DFT results

According to GGA-PBEsol, Ge₃Si₃N₈ (Pm, monoclinic) (under 4 GPa pressure) has a unit-cell edge length a of 7.763 Å, a b lattice parameter of 2.978 Å, a cell length c of 7.793 Å, a mass density of 4.393 g cm⁻³, a mean nearest-neighbor separation of 1.753 Å and a minimum distance from Ge to its nearest neighbors of 1.803 Å. At the PBE+D3(BJ) level, ZnSn₃O₄ (Pmm2, orthorhombic) (ε_biax = -2.25% in the (001) plane) shows a unit-cell edge length a of 3.731 Å, a b lattice parameter of 7.598 Å, a cell length c of 4.717 Å, a mass density of 6.028 g cm⁻³, a mean nearest-neighbor separation of 2.108 Å and a minimum distance from O to its nearest neighbors of 1.980 Å.